Simulation summary

crystal & symmetry & theory & lattice constant a [Å] & lattice constant b [Å] & lattice constant c [Å] & density [g/cm³] & mean distance to the nearest neighbour [Å] & mean distance from Ge to its 2 nearest neighbours [Å] \\
\hline
La2SiGe & P21/m, No. 11 & r²SCAN & 4.620 & 4.056 & 6.109 & 5.931 & 2.883 & 2.611 \\